Computed values

Task: estimate the DFT (LDA) result for a neutral gallium monovacancy (V_Ga) (site 2 of 2) in Al1 Ga3 Sb4 [#20] (32-atom supercell, elemental reference states) (remark: doubtful: it includes the strain energy of another functional's geometry).
Answer: defect formation energy 2.64 eV

Q: What does DFT-r2SCAN give for HfPt4S2Se8 [Cm]?
A: The computed lowest direct bandgap is 0.406 eV.

Task: estimate the DFT-PBEsol result for PbMn2O6 [P-31m] (remark: not the ground state; without LO-TO splitting).
Answer: highest-frequency Γ mode without LO–TO splitting 627 cm^-1

Q: What does MS1 give for Se substituting for S in Y3InS [Cmcm] (1 in 6)?
A: The average DOS within approximately ±0.4 eV of the Fermi level is 0.730 states/eV per atom.

Task: estimate the r2SCAN+D4+SOC result for a neutral aluminum antisite on the arsenic site (Al_As) (site 3 of 5) in Al4 As5 In4 Sb3 [#8] (supercell size: 32 atoms).
Answer: computed HOMO-LUMO energy gap ΔEHL 0.000 eV

Task: estimate the PET-MAD-S 1.6 (machine-learned potential) result for Ag7Al3 [Pmm2] (remark: without LO-TO splitting).
Answer: highest-frequency Γ mode without LO–TO splitting 272 cm^-1

Task: estimate the PBEsol+D3(BJ) result for a (10-10) surface slab of Cu1 Mg5 (~9 Å thick ({11-20} of the parent hexagonal lattice), outermost Mg replaced by In).
Answer: workfunction 4.13 eV

Q: What does DFT-r2SCAN give for a neutral vanadium antisite on the tungsten site (8-fold site) in V4 W3 [#139] (supercell size: 35 atoms)?
A: The average nearest-neighbor outward relaxation at the defect site is -0.012 Å and the largest displacement of a host atom is 0.022 Å.

Task: estimate the GAM result for the (110) surface of Mg2SSe [I-42d] (8.2 Å film).
Answer: computed lowest direct bandgap 2.876 eV

Task: estimate the WC result for a (11-20)-oriented Co1 Mo1 Ru2 surface [#187] (t_film = 4.0 Å).
Answer: total magnetic moment per atom 0.51 μ_B/atom

Task: estimate the MACE-MPA-0 (machine-learned potential) result for chlorine incorporated on the sulfur sublattice (Cl_S) in Ag2 In2 S1 Se3 [#5] (1 out of 4).
Answer: substitutional energy -0.33 eV

Task: estimate the DFT-r2SCAN result for nickel incorporated on the platinum sublattice (Ni_Pt) (site 3 of 5) in Cu5 Pt7 [#5] (1 out of 21).
Answer: average DOS within approximately ±0.4 eV of the Fermi level 0.887 states/eV per atom

Task: estimate the PET-OMat-S+D3(BJ) (machine-learned potential) result for tellurium incorporated on the arsenic sublattice (Te_As) (site 1 of 3) in As3 Ga3 In2 Sb2 [#8] (1 out of 9).
Answer: substitutional energy 0.06 eV

Task: estimate the DFT-r2SCAN result for a (110)-oriented Al1 C1 Nb1 surface [#129] (t_film = 4.4 Å) (remark: doubtful).
Answer: average DOS within approximately ±0.2 eV of the Fermi level 0.479 states/eV per atom

Task: estimate the DFT-PBEsol result for a neutral nitrogen monovacancy (V_N) (site 2 of 2) in In1 N2 Sc1 [#26] (supercell size: 32 atoms) (remark: doubtful: the moment doesn't fit the electron count, so bands are partly filled on this k-mesh).
Answer: net magnetic moment of the simulation cell (spin only) 0.630 μ_B and maximum local spin moment 0.035 μ_B

Q: What does DFT-HSE06 give for Ga2Ti2O7 [P21/c]?
A: The computed largest energy gap near the Fermi level is 4.997 eV and the computed HOMO-LUMO energy gap ΔEHL is 4.997 eV.